DFT results

lone Au adatom at a square-microfaceted A step on Al(111); r²SCAN+rVV10 (remark: this method missed its lab check on metal adatoms); energy change on adsorbing a free atom at the step's foot (negative if bound) -4.525 eV
isolated Ru adatom at the B-type step (triangular microfacet) on Ir(111); r²SCAN+rVV10 (remark: this method missed its lab check on metal adatoms; the program warned about an electronic state; functionals disagree on its spin); energy change on adsorbing a free atom at the step's foot (negative if bound) -6.040 eV
a single Cu adatom at a close-packed step, with Mn in every second site of its edge, of Cu(100); RPBE (remark: the same calculation in r2SCAN+rVV10 missed its lab check on metal adatoms; the added element's arrangement is assumed); energy change on adsorbing a free atom at the step's foot (negative if bound) -2.899 eV
isolated Ru adatom at the B-type step of Ru(0001), triangular microfacet, with every third step-edge site occupied by Ge; GGA-PBEsol (remark: the same calculation in r2SCAN+rVV10 missed its lab check on metal adatoms; the adatom is metastable, as it's lower once it enters or rearranges the surface; functionals disagree on its spin; the added element's arrangement is assumed); energy change on adsorbing a free atom at the step's foot (negative if bound) -6.762 eV
isolated Rh adatom at an Bi-alloyed A-type step edge on Rh(111) (Bi in alternate edge sites); GGA-PBEsol (remark: the same calculation in r2SCAN+rVV10 missed its lab check on metal adatoms; the adatom is metastable, as it's lower once it enters or rearranges the surface; the added element's arrangement is assumed); energy change on adsorbing a free atom at the step's foot (negative if bound) -5.913 eV
one adsorbed Mo atom at a step along the close-packed direction of Mo(110) with an alternating Mo–Si edge; r²SCAN+rVV10 (remark: this method missed its lab check on metal adatoms; the adatom is metastable, as it's lower once it enters or rearranges the surface; the slab's magnetism may be an artefact; the added element's arrangement is assumed); energy change on adsorbing a free atom at the step's foot (negative if bound) -5.208 eV
lone W adatom at a square-microfaceted A step on Pt(111); r²SCAN+rVV10 (remark: this method missed its lab check on metal adatoms; the adatom is metastable, as it's lower once it enters or rearranges the surface; the slab's magnetism may be an artefact); energy change on adsorbing a free atom at the step's foot (negative if bound) -7.799 eV
isolated Al adatom at the B-type step (triangular microfacet) on Co(0001); r²SCAN+rVV10 (remark: this method missed its lab check on metal adatoms); energy change on adsorbing a free atom at the step's foot (negative if bound) -4.520 eV